DFT results

bare W(110), reaction [S]* + MoF6 → F* + [S]MoF5* at a full inhibitor layer of butanethiol (bound by BuSH → C4H9* + S* + ½ H2; 2.7 per nm²), 1.48 nm² cell | r2SCAN+rVV10 (remark: not checked against measurements) | final-state energy with products adsorbed, relative to reactants at infinite separation: -1.88 eV | overall energy change of reaction from isolated reactants to isolated products: 4.10 eV
amorphous mixed oxide of indium, gallium and zinc in the atomic proportions 5:1:3, O atom (bonded to 2 In and 1 Ga; 3.92 Å from the defect) at interstitial H (charge +1; as a hydroxyl; nearest metals Zn at 2.2 Å, Ga at 2.4 Å, In at 2.5 Å, In at 2.8 Å and In at 2.9 Å) | HSE06 on r2SCAN geometries (remark: such values missed their lab check; a learned potential made the glass; the sign means little, as η is near 1) | ¹⁷O quadrupolar coupling constant C_Q: 3.85 MHz
amorphous Si3N4 with 4.3 NH2 and 4.3 NH per nm², tricarbonyl(1,3-cyclohexadiene)ruthenium adsorbed on a full inhibitor layer of acetylacetone (enol) (bound by Hacac + NH2* → C5H7O2* + NH3; 3.4 per nm²), 1.16 nm² cell | r2SCAN+rVV10 (remark: one patch of a glass that a learned potential made; the slab has a lower form) | nearest-neighbour distance from the molecule's H to inhibitor O: 2.38 angstrom | precursor Ru height above the top non-hydrogen atom of the undisturbed layer: 2.3 angstrom | Q$_{Bader}$(adsorbate): -0.01 e
transition state of the gas-phase reaction Ru(C2H5)Cp(CO) + Si(OH)2(OSiH3)2 → RuH(OSi(OH)(OSiH3)2)(C2H5)Cp(CO), singlet path; second reactant: a molecular model of a geminal silanol; surface modeled: silica | ωB97X-D3(BJ) | distance between the H and O atoms of the bond being broken: 1.40 angstrom | bond order (Mayer) of the H–O bond undergoing cleavage: 0.25 | forming Ru–H bond length: 1.61 angstrom | Mayer bond order of the forming Ru-H bond: 0.61 | forming Ru–O bond length: 2.15 angstrom | Mayer bond order of the forming Ru-O bond: 0.39
(001) face of bare monoclinic WO$_{3}$, ordered monolayer of the phosphonic acid C12H27O3P (R-PO(OH)2 → RPO3H* + H*, R = dodecyl, H* on a surface anion) | optB88-vdW on rev-vdW-DF2 geometries (remark: not checked against measurements; a small difference, which magnifies errors; at one density or more, protons moved, so the layer isn't quite the equation's product) | ΔE per added molecule (1.84 → 3.69 molecules/nm², ΔE < 0 favorable): -3.4 eV
Pb$_{2}$ZrTiO$_{6}$ (R3m), Ni$_\text{i}$ center | HSE06 (remark: a lower state may be missing; this method missed its lab check on levels) | E$_{ZPL}$ (hole capture, initial charge +1): 2.09 eV | Franck-Condon shift d$_{FC}$ for capture of a hole by a center of charge +1: 0.66 eV | average phonon energy for hole capture in charge state +1: 50 meV | classical energy barrier for hole capture by multiphonon emission at charge +1: 0.76 eV | photoluminescence peak energy for radiative recombination of a valence-band hole with the defect in charge state +1: 1.43 eV | PL FWHM (300 K, hole capture, initial charge +1): 0.50 eV
substitutional fluorine impurity (F_O) in an amorphous oxide of Ga and Zn in the atomic ratio 2:1, site: O, original bonds: O–Ga 1.81 Å, O–Ga 1.88 Å, O–Zn 1.99 Å | HSE06 (remark: a learned potential made the glass; not checked against measurements; one site in one model) | O vacancy filling energy relative to ½F$_{2}$ (q = 0 empty, q = +1 filled, E$_{F}$ at the CBM, negative if exothermic): -3.53 eV | O vacancy filling energy relative to ½F$_{2}$ (q = +2 empty, q = +1 filled, E$_{F}$ at the CBM, negative if exothermic): -3.71 eV
(100) face of β-ZrF$_{4}$, reaction Zr(OCH3)3* + F* → Zr vacancy + ZrF(OCH3)3(g) at a top Zr atom (originally bonded to 6 F), 1.54 nm² surface cell | rev-vdW-DF2//r2SCAN+rVV10 (remark: not checked against measurements; a state may be metastable) | desorption energy of the etching product: 3.17 eV
cyclo[CCHCHCHCHCH] adsorbed on Ru/Si-terminated CsCl-type RuSi(110) | rev-vdW-DF2 | minimum adsorbate–surface C–Si distance: 1.89 angstrom | minimum adsorbate–surface C–Ru distance: 2.31 angstrom | longest carbon-carbon bond length in the adsorbate: 1.45 angstrom
gas-phase dissociation ScCl2(OMe) → ScCl(OMe) + Cl | CCSD(T)//ωB97X-D3(BJ) (remark: not checked against measurements) | bond strength (BDE, 0 K): 5.31 eV
α-cristobalite SiO$_{2}$(101) slab with single (Q3) silanols at a coverage of 4.9 nm⁻², N atom (in C16H36MgN4; bonded to 2 C and Mg; one of 2 alike) of reacted bis(N,N'-diisopropylacetamidinato)magnesium (turned into C16H36MgN4 (with H2 from the slab, on O)), at a coverage of 0.61/nm² | r2SCAN on r2SCAN+rVV10 geometries (remark: other products may be lower) | net Bader charge of the nitrogen atom in the ground state: -1.39 e | Bader charge of N with the core hole (hole charge included): -1.24 e | number of electrons gained by the adsorbate on core-hole formation from Bader analysis, which overestimates the charge transfer: 0.08 | range (max − min) of N 1s shifts over like atoms in the initial-state approximation: 0.19 eV
gaseous TaCl2, name: tantalum dichloride | ωB97M-V without VV10//ωB97X-D3(BJ) (remark: a ground state's spin is unsure) | permanent dipole moment (PDM): 0.00 D